Calculated properties

## (110) surface of silicon with one H atop every top-layer Si atom, etch step (*Si)(*SiH)2Si(OH) + OH(g) → Si-O-Si, with the radical bridging the two atoms whose bond has parted (OH• breaking the Si-Si chain bond), surface unit cell of 1.25 nm²
HSE06-D3(BJ)//r2SCAN+rVV10 with a ωB97M-V cluster correction results
remark: not checked against measurements
reaction energy (from the separated reactants to the product): -2.00 eV

## monoclinic BiSbTe$_3$ (P2/m), substitutional Br impurity at the Te site, ordered alloy, 1e site, 2Sb+4Bi neighbours, mean bond 3.23 Å, μ$_i$ set to the pure elemental phases
HSE06 results
remark: an unsure finite-size correction; not checked against measurements
formation energy with Fermi level in mid gap: -0.54 eV
most stable charge with Fermi level in mid gap: 1 e
formation energy with Fermi level at valence band top (charge +1): -0.86 eV

## the aqueous cleavage of the Ti-O bond of Ti(OH)F2-OTi(OH)3 (a cluster model of TiO2) by H3PO4, 3 further explicit waters, etchant at 1 mol/L, a path on which the metal first binds the new group
r2SCAN-D4/SMD//B3LYP-D4 results
remark: this method missed its lab check; the change with temperature is unreliable; the metal has fewer neighbors than in many solids, so may react far more easily than its film; the metal may hold too few waters; ωB97M-V's barriers on metals are below measured ones; forms with a further bridge, which can be much lower, were left out
log10 of the Eyring rate per bond in s⁻¹ (80 °C, 1 mol/L of etchant): 4.6
log10 of the Eyring rate per bond in s⁻¹ (160 °C, 1 mol/L of etchant): 6.1

## the reaction CoCl2* → CoCl* + Cl* on Si-terminated CoSi2(111) precovered with 3.6 N(CH3)2 per nm², 1.12 nm² cell
r2SCAN+rVV10//rev-vdW-DF2 results
remark: this method puts whole depositions too far uphill
reaction energy (each species adsorbed separately): -0.66 eV

## amorphous In-Ga-Zn-O (In:Ga:Zn = 3:2:1), In atom (bonded to 5 O; to 6 O without the defect; 3.89 Å from the defect) at an O vacancy with one H 2.8 Å away (charge -1; as H on metal; the missing O was bonded to 4 In; the metals nearest to the vacant site are In at 1.7 Å, In at 2.0 Å, In at 2.2 Å, In at 2.4 Å and Ga at 3.4 Å)
r2SCAN results
remark: such values missed their lab check, which had only other elements; a learned potential made the glass; it may ionize in a larger cell; metals trap two of the electrons, and in HSE06 such forms are almost never as stable as charge +1
quadrupole coupling C_Q of ¹¹⁵In: 282 MHz
field-gradient asymmetry η: 0.20

## the gas-phase insertion SiH(CH3)3 + SiCl2 → CH3Si(CH3)2SiHCl2
ωB97M-V//ωB97X-D3(BJ) results
remark: this method missed its lab check on activation energies
activation enthalpy at 298 K (from separated reactants, singlet path): 54.9 kJ/mol

## cubic Sc$_2$O$_3$, substitutional Al impurity at the Sc site adjacent to an O vacancy, charge 0, on the Sc site with 6 O at 2.12 Å, atom: Sc with 5 O at 2.07 to 2.15 Å, 2.1 Å from the defect
PBEsol ΔSCF on r2SCAN geometries results
remark: such values missed their lab check, which had only other elements
core-level Sc 2p binding-energy shift (relative to the same site in the perfect crystal): -1.00 eV
core-level Sc 2p binding-energy shift (relative to the mean over Sc's sites in the perfect crystal): -1.02 eV

## a-GaZnO (Ga:Zn = 5:1), Ga atom (neighbours O at 1.86, 1.93 and 1.99 Å; nearest metal Ga at 2.94 Å; 3.07 Å from the defect) with the most spin in its sphere at an O vacancy holding one H (charge 0; as H on metal; the missing O was bonded to 2 Ga and 1 Zn; nearest metals Ga at 1.6 Å, Zn at 2.1 Å, Ga at 2.8 Å, Ga at 3.1 Å and Ga at 3.2 Å)
HSE06 on r2SCAN geometries results
remark: not checked against measurements; a learned potential made the glass; this method's Ga and In couplings were 30 to 70% too small in two measured radicals; the isotropic part lacks core polarization; this form is never the stable one in HSE06
isotropic ⁶⁹Ga hyperfine coupling: 4083 MHz
principal ⁶⁹Ga hyperfine value (smallest in size): 4020 MHz
principal ⁶⁹Ga hyperfine value (middle in size): 4023 MHz
principal ⁶⁹Ga hyperfine value (largest in size): 4206 MHz

## gaseous GaH2(SiMe3), name: dihydrido(trimethylsilyl)gallium
binary-encounter-Bethe (BEB) theory on G0W0 levels//ωB97X-D3(BJ) results
remark: not checked against measurements
electron-impact ionization rate coefficient (Maxwellian electrons, kT = 2 eV): 5.3e-16 m³/s
electron-impact ionization rate coefficient (Maxwellian electrons, kT = 3 eV): 4.2e-15 m³/s
electron-impact ionization rate coefficient (Maxwellian electrons, kT = 5 eV): 2.6e-14 m³/s
electron-impact ionization rate coefficient (Maxwellian electrons, kT = 10 eV): 1.3e-13 m³/s

## cleavage of the Cd–Te bond by aqueous OH⁻ in the Cd(OH)(H$_2$O)$_2$-TeH cluster model of CdTe, 3 extra explicit H2O, [etchant] = 1 M, hydrolysis pathway
r2SCAN-D4/SMD//B3LYP-D4 results
remark: this method missed its lab check; a structure keeps a stray imaginary mode; includes the metal's uptake of water; the metal may hold too few waters
Gibbs energy of the reactant complex relative to the separated reactants (25 °C): -27.9 kJ/mol
Gibbs energy of the transition state relative to the separated reactants (Cd-Te breaks, 25 °C): 32.4 kJ/mol
Gibbs energy of the product complex relative to the separated reactants (25 °C): 28.2 kJ/mol

## Ru(cymene)(chd) adsorbed on Ru(10-15) precovered with 5.9 O per nm², 1.69 nm² cell, chd: 1,3-cyclohexadiene, cymene: p-cymene
r2SCAN+rVV10//rev-vdW-DF2 results
remark: the same calculation in rev-vdW-DF2 missed its lab check on clean surfaces; the layer rearranges into a higher form than its reference, and a lower one may exist; an adsorbate's ring lies on the surface, and has nearly left its metal; an adsorbed state may be short-lived; it may split as it lands; the search may have missed a lower arrangement of the layer
adsorption energy (negative if bound): -3.75 eV
change in adsorption energy from the clean surface (positive if weaker): 2.64 eV

## β-phase Si$_3$N$_4$ (0001) surface with areal densities of 6.0 NH$_2$/nm² and 6.0 NH/nm², band of the twist of NH2 bonded to Hf and Si (mixed with the rock of NH2 bonded to Si; the higher in wavenumber of 2 such; one mode per cell) at the reacting site after the step N-H* + N-Hf(NH2)3* → (N)2Hf(NH2)2* + NH3 (earlier: HfCl4 binds at N-H and loses Cl as HCl, then NH3 replaces the grafted group's Cl with NH2, releasing HCl (three times)), 1.5 nm² supercell
rev-vdW-DF2 results
remark: not checked against measurements; the product may have lower forms
infrared intensity (per cell, field normal to the surface): 4.6 km/mol

## gaseous SnClBr, name: bromochlorotin
binary-encounter-Bethe (BEB) theory on G0W0 levels//ωB97X-D3(BJ) results
remark: not checked against measurements
electron energy at the peak of the ionization cross section: 58 eV

## Au_3 on clean rutile TiO$_2$(110), unreacted with the surface
rev-vdW-DF2 results
remark: the same calculation in r2SCAN+rVV10 missed its lab check; depends on the slab's thickness
energy of the heaped or upright form less the flat-lying form: -0.28 eV

## Ni-doped Σ7 (321)[$\bar{1}$11] symmetric tilt grain boundary of fcc Rh, substituted for Rh, areal solute concentration 1.23 atoms/nm²
r2SCAN results
remark: the functionals differ on the solute's moment
magnetic moment of the Ni solute: 0.62 μB

## cubic SrTiO$_3$, substitutional Zn impurity at the Ti site
DD-RSH-CAM results
distance from the Zn atom to its nearest neighbour, O (charge 0): 1.98 Å
displacement of the Zn atom from the lattice site (charge 0): 0.13 Å